First-principles data

DFT (r2SCAN) run on amorphous InGaZnO4 of low density (5.24 g/cm³), In atom (bonded to 5 O; to 4 O without the defect; 3.75 Å from the defect) at an O vacancy holding one H (charge -1; as H on metal; the missing O was bonded to 1 In, 1 Ga and 1 Zn; nearest metals Zn at 1.6 Å, Ga at 2.1 Å, In at 2.7 Å, In at 3.6 Å and In at 3.7 Å) (remark: not checked against measurements; a learned potential made the glass; metals trap two of the electrons, and in HSE06 such forms are almost never as stable as charge +1; includes a lasting rearrangement of the glass; without the cell's charged background, about 0.2 eV higher per unit of positive charge; with the core hole its sign may differ) finished: initial-state In 1s binding-energy shift (relative to its element's mean in the defect-free film) = -0.32 eV, initial-state In 1s binding-energy shift (relative to the same atom without the defect) = -0.47 eV
DFT (PBEsol) run on wurtzite Al0.67Sc0.33N with B on 16.7% of the cation sites, (0001) film at -3% biaxial strain, one quasi-random Al24Sc16B8N48 cell (remark: not checked against measurements) finished: lattice constant a = 3.126 Å, lattice constant c = 4.991 Å
CCSD(T)//ωB97X-D3(BJ) run on electron-induced dipolar dissociation of gaseous SnH3Br into H⁻ and SnH2Br⁺ (remark: not checked against measurements) finished: thermochemical threshold energy at 0 K = 10.15 eV
transition-state theory on optB88-vdW//r²SCAN+rVV10 run on dehydrated amorphous SiO2 with 1.4 free OH groups per nm² and strained, exposed Si atoms, reaction RuO4 → RuO4* (with its Ru=O added across a bond of the surface's Si, which opens), cell footprint 1.45 nm², gas pressure set to 10 Pa (remark: r2SCAN+rVV10 missed its lab check on sticking probabilities; no saddle was found; one patch of a glass that a learned potential made; the product can fall back, so it assumes a further step that takes 1 s; the slab has a lower form) finished: log10 of the net rate per site in s⁻¹, ignoring competing reactions (150 °C) = -2.9, log10 of the net rate per site in s⁻¹, ignoring competing reactions (250 °C) = -4.9, log10 of the net rate per site in s⁻¹, ignoring competing reactions (350 °C) = -6.2, log10 of the net rate per site in s⁻¹, ignoring competing reactions (450 °C) = -7.1